First-principles data

* C$_{20}$H$_{14}$ClNO$_4$ [P$\bar{1}$]: r²SCAN+rVV10 formation energy -0.19 eV/atom
* NbMoSi [Pnma]: r2SCAN formation energy -0.53 eV/atom
* La$_2$AuAs [Cmcm]: r²SCAN+rVV10 formation energy -1.31 eV/atom
* Zr$_2$Cu$_3$Al [P6$_3$/mmc]: r2SCAN formation energy -0.30 eV/atom
* Fe$_2$Ga [P6$_3$/mmc]: r2SCAN formation energy -0.03 eV/atom
* La$_5$Ru$_2$Ag$_2$ [Cmce]: r2SCAN formation energy -0.27 eV/atom
* CaMn$_2$O$_6$ [C2/m]: r²SCAN+U formation energy -1.89 eV/atom
* Sr3CaSn16 [Imm2]: r2SCAN formation energy -0.28 eV/atom